crystal & symmetry & experimental value & theory & formation energy [eV/atom] \\
\hline
HfNbN$_2$ & R-3m & - & r²SCAN & -1.53 \\
C$_{10}$H$_8$B$_2$F$_2$ & P-1 & - & r²SCAN+D4 & -0.23 \\
1T'''-MoS$_2$ & P31m & MoS2 (P63/mmc): formation enthalpy = -276.1 kJ/mol (single crystal, 298 K) & r²SCAN+rVV10 & -0.80 \\
Ir4Si & Cmmm & - & r²SCAN & -0.13 \\
CoTaO4 & P-421m & - & r²SCAN & -2.31 \\
CaCu$_2$O$_4$ & I4$_1$/a & - & r²SCAN & -1.50 \\
antiperovskite MgNi$_3$C & - & - & r²SCAN & -0.11 \\
SrMg$_2$Si$_2$ & I4/mmm & - & r²SCANh & -0.38 \\
HfGeO$_4$ & I4$_1$/a & - & HSE06 & -2.68 \\
Nb$_3$VO$_5$ & P-1 & - & r²SCAN+U & -2.49 \\
Ca2MgSiF2 & P63/mmc & - & r²SCAN & -2.17 \\
TiNbVO$_6$ & P2$_1$ & - & r²SCAN & -3.00 \\
BaRu2Si2 & Fddd & - & r²SCAN & -0.72 \\
Sc3TaN4 & Pm-3m & - & r²SCAN & -1.98 \\
CaHgTi$_2$O$_6$ & P4$_2$2$_1$2 & - & r²SCAN & -2.78 \\
Cs$_3$CuO$_3$ & P2$_1$/c & - & r²SCAN+U & -1.15 \\
Sn$_2$Sb$_2$Se$_5$ & P-3m1 & Sn2Sb2Se5 (phase not stated): formation enthalpy = -338.6 kJ/mol, or -0.3899 eV/atom (298 K, EMF) & r²SCAN+rVV10 & -0.34 \\
SnSe & P2$_1$/m & SnSe (Pnma): formation enthalpy = -21.7 kcal/mol, or -0.471 eV/atom (298 K, hot-zone calorimetry) & HSE06 & -0.42 \\
BaAuF & P4/nmm & - & r²SCAN & -2.39 \\
Y3CN & Fddd & - & r²SCAN & -0.99 \\
Mg$_3$Ta$_2$W$_3$Au$_4$ & P4/mmm & - & r²SCAN & -0.29 \\
MgZn$_2$O$_3$ & P3m1 & - & r²SCAN & -2.03 \\
Sr2AuO3 & Cmcm & - & r²SCAN+rVV10 & -2.19 \\
Zr$_6$AlO & R-3 & - & r²SCAN & -0.83 \\